DFT results

* amorphous In-Ga-Zn-O (In:Ga:Zn = 4:1:1), In atom (bonded to 5 O; to 6 O without the defect; 3.71 Å from the defect) at an O vacancy (charge +2; the missing O was bonded to 2 In and 2 Zn; nearest metals In at 2.0 Å, Zn at 2.4 Å, In at 2.7 Å, Zn at 2.8 Å and In at 3.4 Å): r²SCAN (remark: such values missed their lab check, which had only other elements; a learned potential made the glass; includes a lasting rearrangement of the glass; the sign means little, as η is near 1) ¹¹⁵In C_Q -101 MHz, η (EFG) 0.95
* amorphous In-Ga-Zn-O (In:Ga:Zn = 4:2:3), In atom (bonded to 5 O; 3.86 Å from the defect) at interstitial H (charge +1; as a hydroxyl; nearest metals Zn at 2.3 Å, Zn at 2.4 Å, In at 2.7 Å, In at 2.8 Å and Ga at 2.9 Å): r²SCAN (remark: such values missed their lab check, which had only other elements; a learned potential made the glass; the structure isn't a minimum in HSE06; includes a lasting rearrangement of the glass) ¹¹⁵In C_Q 117 MHz, η (EFG) 0.83
* amorphous In-Ga-Zn-O (In:Ga:Zn = 5:1:3), In atom (with a share of the trapped electrons; neighbours O at 2.12, 2.27, 2.29, 2.34 and 2.36 Å; nearest metal Zn at 2.84 Å; 2.01 Å from the defect) at an O vacancy (charge 0; the missing O was bonded to 3 In; nearest metals In at 2.0 Å, Zn at 2.2 Å, In at 2.4 Å, In at 2.5 Å and In at 2.9 Å): LAK on r2SCAN geometries (remark: such values missed their lab check, which had only other elements; a learned potential made the glass; the structure isn't a minimum in HSE06; it may ionize in a larger cell) ¹¹⁵In C_Q -186 MHz, η (EFG) 0.71
* amorphous In-Ga-Zn-O (In:Ga:Zn = 3:1:1), In atom (neighbours O at 2.07, 2.16, 2.17 and 2.19 Å; H at 1.85 Å; nearest metal In at 3.13 Å; 1.85 Å from the defect) at an O vacancy holding two H (charge 0; as two H on metals; the missing O was bonded to 3 In; nearest metals In at 2.0 Å, In at 2.2 Å, In at 2.5 Å, Zn at 2.6 Å and In at 3.6 Å): HSE06 on r2SCAN geometries (remark: such values missed their lab check, which had only other elements; a learned potential made the glass) ¹¹⁵In C_Q 182 MHz, η (EFG) 0.86
* a-InGaZnO4 at a low density of 4.75 g/cm³, In atom (bonded to 6 O; 2.53 Å from the defect) at interstitial H (charge +1; as a hydroxyl; nearest metals In at 2.5 Å, In at 2.6 Å, In at 2.7 Å, Zn at 2.9 Å and Ga at 3.2 Å): r²SCAN (remark: such values missed their lab check, which had only other elements; a learned potential made the glass) ¹¹⁵In C_Q 239 MHz, η (EFG) 0.83
* amorphous form of In2O3, In atom (neighbours O at 2.04, 2.14, 2.18, 2.19 and 2.20 Å; nearest metal In at 3.23 Å; 2.89 Å from the defect) at interstitial H (charge +1; as a hydroxyl; nearest metals In at 2.5 Å, In at 2.5 Å, In at 2.7 Å, In at 2.8 Å and In at 2.9 Å): r²SCAN (remark: such values missed their lab check, which had only other elements; a learned potential made the glass) ¹¹⁵In C_Q 285 MHz, η (EFG) 0.55
* amorphous ternary oxide containing indium and gallium in a mole ratio of 1 to 1, In atom (bonded to 5 O; 3.92 Å from the defect) at an O vacancy holding two H (charge 0; as two H on metals; the missing O was bonded to 2 In and 1 Ga; nearest metals Ga at 1.9 Å, In at 2.1 Å, In at 2.2 Å, Ga at 3.6 Å and In at 3.7 Å): LAK on r2SCAN geometries (remark: such values missed their lab check, which had only other elements; a learned potential made the glass; the sign means little, as η is near 1) ¹¹⁵In C_Q 150 MHz
* amorphous In-Ga-Zn-O (In:Ga:Zn = 10:1:1), In atom (bonded to 4 O; to 5 O without the defect; 3.84 Å from the defect) at an O vacancy (charge +2; the missing O was bonded to 3 In; nearest metals In at 1.9 Å, In at 2.2 Å, In at 2.6 Å, In at 3.5 Å and In at 3.7 Å): HSE06 on r2SCAN geometries (remark: such values missed their lab check, which had only other elements; a learned potential made the glass; the structure isn't a minimum in HSE06; includes a lasting rearrangement of the glass) ¹¹⁵In C_Q -315 MHz
* amorphous In-Ga-Zn-O (In:Ga:Zn = 3:1:2), In atom (bonded to 5 O at 2.07 to 2.28 Å), defect-free, quenched sample 1: r²SCAN (remark: such values missed their lab check, which had only other elements; a learned potential made the glass) ¹¹⁵In C_Q 94 MHz, η (EFG) 0.56
* amorphous In-Ga-Zn-O (In:Ga:Zn = 5:1:6), In atom (bonded to 5 O; to 6 O without the defect; 3.35 Å from the defect) at an O vacancy (charge +2; the missing O was bonded to 2 In and 1 Ga; nearest metals In at 2.2 Å, Ga at 2.5 Å, Zn at 3.2 Å, Zn at 3.3 Å and In at 3.3 Å): r²SCAN (remark: such values missed their lab check, which had only other elements; a learned potential made the glass; includes a lasting rearrangement of the glass) ¹¹⁵In C_Q -267 MHz, η (EFG) 0.59
* amorphous In-Ga-Zn-O (In:Ga:Zn = 2:1:1), In atom (bonded to 5 O; 2.90 Å from the defect) at interstitial H (charge -1; as a hydroxyl; nearest metals Ga at 2.4 Å, In at 2.7 Å, In at 2.9 Å, Zn at 2.9 Å and In at 3.1 Å): r²SCAN (remark: such values missed their lab check, which had only other elements; a learned potential made the glass; the structure isn't a minimum in HSE06; it may ionize in a larger cell; metals trap two of the electrons, and in HSE06 such forms are almost never as stable as charge +1; includes a lasting rearrangement of the glass; the sign means little, as η is near 1) ¹¹⁵In C_Q -121 MHz, η (EFG) 0.91
* amorphous In-Ga-Zn oxide (In:Ga:Zn = 1:3:2), In atom (bonded to 5 O; 3.67 Å from the defect) at an O vacancy holding two H (charge 0; as two H on metals; the missing O was bonded to 2 Ga and 1 Zn; nearest metals Ga at 1.7 Å, Zn at 2.0 Å, Ga at 2.0 Å, Ga at 3.1 Å and In at 3.4 Å): r²SCAN (remark: such values missed their lab check, which had only other elements; a learned potential made the glass) ¹¹⁵In C_Q 227 MHz, η (EFG) 0.63
* amorphous In-Ga-Zn-O (In:Ga:Zn = 2:2:1), In atom (bonded to 6 O at 2.10 to 2.50 Å), defect-free, quenched sample 8: HSE06 on r2SCAN geometries (remark: such values missed their lab check, which had only other elements; a learned potential made the glass) ¹¹⁵In C_Q 194 MHz
* amorphous ternary oxide containing indium and gallium in a mole ratio of 2 to 1, In atom (bonded to 6 O; 2.38 Å from the defect) at interstitial H (charge -1; as a hydroxyl; nearest metals In at 2.4 Å, In at 2.6 Å, In at 2.7 Å, In at 2.8 Å and Ga at 3.1 Å): LAK on r2SCAN geometries (remark: such values missed their lab check, which had only other elements; a learned potential made the glass; metals trap two of the electrons, and in HSE06 such forms are almost never as stable as charge +1) ¹¹⁵In C_Q 91 MHz
* amorphous In-Ga-Zn-O (In:Ga:Zn = 2:1:3), In atom (bonded to 5 O; 3.22 Å from the defect) at an O vacancy (charge 0; the missing O was bonded to 1 In, 2 Ga and 1 Zn; nearest metals Ga at 1.5 Å, In at 1.9 Å, Zn at 2.0 Å, Ga at 2.4 Å and In at 3.2 Å): LAK on r2SCAN geometries (remark: such values missed their lab check, which had only other elements; a learned potential made the glass) ¹¹⁵In C_Q -272 MHz
* amorphous ternary oxide containing indium and zinc in a mole ratio of 1 to 3, In atom (with a share of the trapped electrons; neighbours O at 2.09, 2.22, 2.28 and 2.34 Å; nearest metal In at 2.88 Å; 2.95 Å from the defect) at interstitial H (charge -1; as a hydroxyl; nearest metals Zn at 2.3 Å, Zn at 2.3 Å, Zn at 2.4 Å, Zn at 2.5 Å and Zn at 2.7 Å): LAK on r2SCAN geometries (remark: such values missed their lab check, which had only other elements; a learned potential made the glass; it may ionize in a larger cell; metals trap two of the electrons, and in HSE06 such forms are almost never as stable as charge +1; includes a lasting rearrangement of the glass) ¹¹⁵In C_Q -317 MHz, η (EFG) 0.48